Calculated properties

| Crystal | Case | Method | Remark | Result |
|---|---|---|---|---|
| clean 2×1-reconstructed Si(001) surface | band of the scissor of BH2 bonded to C and Si (one mode per cell) at the reacting site after the step BH3(g) → BH2* + H* (at the two atoms of one dimer (bare Si and bare C)), cell area 2.4 nm² | rev-vdW-DF2 | the product may have lower forms | vibrational frequency in the harmonic approximation 1178 cm^-1 |
| amorphous GaZnO_x (Ga/Zn = 1/1) | O atom (neighbours Ga at 1.82 Å (which has 4 O), Zn at 1.89 Å (3 O), Ga at 1.91 Å (4 O); 2.81 Å from the defect) at an O vacancy (charge 0; the missing O was bonded to 2 Ga and 1 Zn; nearest metals Zn at 1.4 Å, Ga at 1.7 Å, Ga at 3.0 Å, Ga at 3.1 Å and Ga at 3.4 Å), broadening of 1 eV, energy axis shifted so the ZnO peak matches experiment | r2SCAN with a full core hole | not checked against measurements; a learned potential made the glass | oxygen K-edge photoabsorption cross section at peak 1 of 4 0.84 Mb; O K-edge XANES peak height (absolute cross section, 2nd of 4 peaks) 0.93 Mb; peak absorption cross section σ$_{peak}$ at the oxygen K edge (3rd peak out of 4) 1.05 Mb; σ$_{abs}$ at the 4th of 4 O K-edge maxima 0.38 Mb |
| Mo(110)-(2×1) with 0.5 ML of O in threefold hollow sites | C atom (in C3H3N2; bonded to H, C and N; one of 2 alike) of reacted imidazole (split into C3H3N2 (on Mo) and H (on Mo)), adsorption density 0.89 nm⁻² | PBEsol ΔSCF on r2SCAN+rVV10 geometries | not checked against measurements; other products may be lower | core-level C 1s binding-energy shift (relative to C bonded to H, C and N in gaseous imidazole, a mean over 2 such atoms, after adding the adsorbate-free surface's work function) -0.80 eV |
| monolayer MoTe$_2$ with an adsorbed Sb_4 cluster | best structure from the search, no reaction with the substrate | HSE06+D3(BJ)//r2SCAN+rVV10 | the same calculation in r2SCAN+rVV10 missed its lab check | cluster binding energy per atom vs. separated adatoms on the surface (positive = bound) 1.90 eV; per-atom atomisation energy of the adsorbed cluster into gas-phase atoms, leaving the clean slab 2.58 eV; energy cost of dividing into two surface-bound clusters with 2 and 2 atoms 3.12 eV |